[DFT-r2SCAN] BaRu2O6 (No. 162): electron mass (in the ab plane) = 19 m_e, electron mass (along c) = 3.7 m_e
[r2SCAN+rVV10] Li2AgI3 (No. 9): electron mass (along [101]) = 0.32 m_e, electron mass (along b) = 0.36 m_e, electron mass (along [10−1]) = 0.36 m_e
[r2SCAN+rVV10] Cs2GeI2Cl4 (No. 139): electron mass (in the ab plane) = 0.59 m_e, electron mass (along c) = 0.29 m_e
[r2SCAN+rVV10] Ca2YbSb2 (No. 164): electron mass (in the ab plane) = 0.44 m_e, electron mass (along c) = 0.58 m_e
[r2SCAN+U] Li4Fe3GaO8 (No. 166): electron mass (in the ab plane) = 2.1 m_e
[DFT-r2SCAN] Y2RhSbO7 (No. 74): electron mass (along b) = 0.63 m_e, electron mass (along c) = 0.72 m_e, electron mass (along a) = 1.5 m_e
[r2SCAN+rVV10] SrC4O4·3H2O (No. 2): electron mass (at 4° from a) = 1.7 m_e, electron mass (at 11° from b) = 4.1 m_e, electron mass (at 2° from the normal to the ab plane) = 44 m_e
[DFT-r2SCAN] BaCuTiS3 (No. 63): electron mass (along c) = 0.52 m_e, electron mass (along a) = 1.4 m_e, electron mass (along b) = 13 m_e
[DFT-r2SCAN] SrMgBiH (P4/nmm): electron mass (in the ab plane) = 0.39 m_e, electron mass (along c) = 0.29 m_e
[r2SCAN+rVV10] SrS2 (No. 15): electron mass (along a) = 0.17 m_e, electron mass (along b) = 0.64 m_e, electron mass (normal to the ab plane) = 8.9 m_e
[DFT-r2SCAN] CaNb4O11 (No. 182): electron mass (in the ab plane) = 15 m_e, electron mass (along c) = 1.1 m_e
[DFT-r2SCAN] Cs2Cu(CO3)2 (C2/m): electron mass (along b) = 0.93 m_e
[DFT-r2SCAN] YAgCr2O8 (No. 82): electron mass (in the ab plane) = 1.3 m_e, electron mass (along c) = 5.4 m_e
[DFT-r2SCAN] Rb2NiPu3O12 (No. 166): electron mass (in the ab plane) = 5.8 m_e
[DFT-r2SCAN] MgB2S4 (No. 14): electron mass (at 11° from [101]) = 0.83 m_e, electron mass (at 10° from [10−1]) = 1.2 m_e, electron mass (along b) = 5.2 m_e
[DFT-r2SCAN] NaLi2AgS2 (No. 72): electron mass (along a) = 0.47 m_e, electron mass (along c) = 0.59 m_e, electron mass (along b) = 0.87 m_e